First-principles data

Q: What does PBEsol ΔSCF on r2SCAN+rVV10 geometries give for a Xe atom (bonded to Zr of the surface) of reacted XeF2 (split into Xe (on Zr) and 2 × F (on Zr)) on pristine (-111) facet of m-ZrO2 (adsorbed at a surface density of 0.75 × 10¹⁴ per cm²) (remark: not checked against measurements; other products may be lower)?
A: The core-level Xe 3d5/2 binding-energy shift (relative to Xe bonded to 2 F in gaseous XeF2) is -3.81 eV.

Task: estimate the HSE06 ΔSCF on r2SCAN+rVV10 geometries result for a Xe atom (no bond to the surface) of reacted XeF2 (split into Xe (with no bond to the surface) and 2 × F (on Ge)) on adsorbate-free Ge(100) with buckled Ge-Ge dimers in a p(2×2) arrangement (adsorbed at a surface density of 0.78 × 10¹⁴ per cm²) (remark: not checked against measurements; other products may be lower).
Answer: core-level Xe 3d5/2 binding-energy shift (relative to Xe bonded to 2 F in gaseous XeF2) -4.67 eV